DFT results

Formula & System & Method & d$_{max}$(Ir-C) within the adsorbate [Å] \\
\hline
Ir(acac)(CO)2 adsorbed on Ir(211) precovered with 6.6 CH3 per nm² & 1.82 nm² cell, acac: acetylacetonate & rev-vdW-DF2 & 2.04 \\